{"compound": "SnHg3Se4(1 0 0) slab", "space_group": "No. 121", "system": "12.5 Å thick", "method": "WC", "electron affinity [eV]": 4.34}
{"compound": "AgBS2", "system": "(001)-oriented slab, thickness: approx. 9 Å, indexing: ordered cell", "method": "HSE12", "electron affinity [eV]": 3.75}
{"compound": "NiTa2S6", "space_group": "No. 12", "system": "2D slab, 1 monolayer", "method": "HSE12s", "remark": "doubtful", "electron affinity [eV]": 5.66}
{"compound": "CsAcS2(11-20) slab", "space_group": "No. 160", "system": "4.4 Å thick", "method": "r²SCAN", "electron affinity [eV]": 1.56}
{"compound": "wolframite-type MgMoO4(1 1 0) slab", "system": "7.2 Å thick", "method": "TASK", "electron affinity [eV]": 4.13}
{"compound": "CsClF2(0 1 0) slab", "space_group": "No. 58", "system": "7.6 Å thick", "method": "r2SCAN+D3(BJ)-ATM", "electron affinity [eV]": 2.89}
{"compound": "ZnB2C8N8", "space_group": "No. 164", "system": "2D slab, 1 monolayer", "method": "r2SCAN+D3(BJ)", "electron affinity [eV]": 4.43}
{"compound": "Li3LaAs2", "space_group": "P-3m1", "system": "(10-10) surface, 18.7 Å film", "method": "DFT-LDA", "electron affinity [eV]": 3.89}
{"compound": "ordered Ga0.5Al0.5Cl2(0 0 1) slab", "space_group": "No. 14", "system": "4.7 Å thick", "method": "r²SCAN", "electron affinity [eV]": 2.41}
{"compound": "ThNAt", "space_group": "P4/nmm", "system": "sheet, 3 layers", "method": "r2SCAN+D3(BJ)", "electron affinity [eV]": 2.83}
{"compound": "CsCuBr3(1 0 0) slab", "space_group": "No. 139", "system": "11.0 Å thick", "method": "GGA-PBEsol", "electron affinity [eV]": 5.82}
{"compound": "Mg2Cd2ZnS5(0 1 0) slab", "space_group": "No. 8", "system": "8.0 Å thick", "method": "PBEsol+D3", "electron affinity [eV]": 3.50}